First-principles data

When BaMgAg2Al (F222) (ordered variant in F222) is calculated with PET-OMAD-S (machine-learned potential), the shear modulus (VRH average) is 12.54 GPa, the Hill-averaged Young's modulus is 34.40 GPa, the max. Γ phonon freq. (computed cell) is 227.1 cm⁻¹, the energy per atom referenced to the I-4m2 atomic arrangement is -0.088 meV per atom, the Poisson's ratio (Hill) is 0.372 and the longitudinal sound velocity v_l (polycrystalline) is 3.330 km/s.